DFT results

compound	space group	case	theory	remark	hole mass (harmonic mean over directions) [m_e]
Ir1 Li1 O6 Si2	R3, No. 146	-	GGA-PBEsol	doubtful	3.842
beta-Li<sub>3</sub>N	-	strained +3% in shear between [11-20] and [1-100]	HLE16	-	1.219